r²SCAN gives BaLa2Ta2N6 (I4/mmm) a colour parameter L* of 60, a colour parameter a* of -3, a b* of -1 and a CIELAB chroma C* of 3.
r²SCAN gives CaAg6In6 (Immm) a colour parameter L* of 88, a colour parameter a* of 0.00, a b* of 2 and a CIELAB chroma C* of 2.
r²SCAN predicts that Pd4Hf3P3 (Pnma, #62) has a colour parameter L* of 76, a colour parameter a* of 0.00, a b* of 0.00 and a CIELAB chroma C* of 0.00.
r²SCAN predicts that SnFe3 (I4/mmm, #139) has a colour parameter L* of 75, a colour parameter a* of 4, a b* of -2 and a CIELAB chroma C* of 5.
r²SCAN gives Ni4TiZr2P4 (Pm, #6) a colour parameter L* of 76, a colour parameter a* of -1, a b* of 4 and a CIELAB chroma C* of 4.
r2SCAN+rVV10 predicts that rock-salt neodymium bismuthide has a colour parameter L* of 70, a colour parameter a* of 0.00, a b* of -1 and a CIELAB chroma C* of 1.
r²SCAN predicts that ZnNiY3 (Fmmm, #69) has a colour parameter L* of 78, a colour parameter a* of 2, a b* of 5 and a CIELAB chroma C* of 5.
r²SCAN predicts that Al2Zr3Sc (Pnma, #62) has a colour parameter L* of 80, a colour parameter a* of -1, a b* of 3 and a CIELAB chroma C* of 3.